DFT results

DFT (r2SCAN) run on BaTh2W6Si6C3 [P4/mmm] finished: bulk modulus B_0 = 183 GPa
DFT (r2SCAN) run on Ti4Ni2Pt3 [Cmmm] finished: bulk modulus B_0 = 204 GPa
r2SCAN+U run on RbNiO2 [C2/m] finished: bulk modulus B_0 = 38 GPa
DFT (r2SCAN) run on Y2CoIn [P4/mmm] finished: bulk modulus B_0 = 67 GPa
DFT (PBEsol) run on Bi16Te23 [C2/m] finished: bulk modulus B_0 = 10 GPa
DFT (r2SCAN) run on Sr2Sc7Hf2In3C3O2 [Pmm2] finished: bulk modulus B_0 = 76 GPa
DFT (r2SCAN) run on Ba2LuHfHO5 [P4/mmm] finished: bulk modulus B_0 = 136 GPa
r2SCAN+rVV10 run on LiCu2TaTe4 [P-42m] finished: bulk modulus B_0 = 23 GPa
r2SCAN+rVV10 run on Zn3Ga2Al4Se12 [C2] finished: bulk modulus B_0 = 47 GPa
DFT (r2SCAN) run on Th13N14 [R-3m] finished: bulk modulus B_0 = 177 GPa
DFT (r2SCAN) run on Sr4Ag7S8 [P3m1] finished: bulk modulus B_0 = 55 GPa
DFT (r2SCAN) run on BaAu2O2 [I41/amd] finished: bulk modulus B_0 = 70 GPa
DFT (r2SCAN) run on SmPt3Ge [P4mm] finished: bulk modulus B_0 = 116 GPa
DFT (r2SCAN) run on HfZr3O6 [Cmm2] finished: bulk modulus B_0 = 251 GPa
DFT (r2SCAN) run on CsRhPd3Te2 [Amm2] finished: bulk modulus B_0 = 42 GPa
DFT (r2SCAN) run on Tl2Mg12Cd4InAlSe18 [Pm] finished: bulk modulus B_0 = 45 GPa
DFT (r2SCAN) run on Li3Ti8N12 [Cmmm] finished: bulk modulus B_0 = 212 GPa
DFT (r2SCAN) run on HfSnO4 [Amm2] finished: bulk modulus B_0 = 216 GPa
DFT (r2SCAN) run on Ta2Fe3Ge2 [R3m] finished: bulk modulus B_0 = 231 GPa
r2SCAN+rVV10 run on Sn3Te4 [R-3m] finished: bulk modulus B_0 = 33 GPa
DFT (r2SCAN) run on Mg11As4Se5 [R-3m] finished: bulk modulus B_0 = 61 GPa
DFT (r2SCAN) run on Ru4GaAl4Ge [Pmm2] finished: bulk modulus B_0 = 198 GPa
DFT (r2SCAN) run on CsLi2AlO3 [Ama2] finished: bulk modulus B_0 = 75 GPa
r2SCAN+rVV10 run on Cd3TeS2 [Fdd2] finished: bulk modulus B_0 = 55 GPa
DFT (r2SCAN) run on AgHfTi2S6 [P-31m] finished: bulk modulus B_0 = 52 GPa
DFT (r2SCAN) run on Ni3InGeS2 [R-3m] finished: bulk modulus B_0 = 89 GPa
DFT (r2SCAN) run on Hf5Zr3N2 [Ibam] finished: bulk modulus B_0 = 133 GPa
DFT (r2SCAN) run on K2MnRhH6 [Fm-3m] finished: bulk modulus B_0 = 47 GPa
DFT (r2SCAN) run on tetragonal Ba2YCu3O6 finished: bulk modulus B_0 = 105 GPa; vs experimental value: bulk modulus 125 GPa (tetragonal, high-pressure X-ray diffraction)
DFT (r2SCAN) run on GaAl5O9 [C2/m] finished: bulk modulus B_0 = 201 GPa
DFT (r2SCAN) run on HfP2S6 [R3] finished: bulk modulus B_0 = 15 GPa
DFT (r2SCAN) run on Sc5Ge2S3 [Cmmm] finished: bulk modulus B_0 = 101 GPa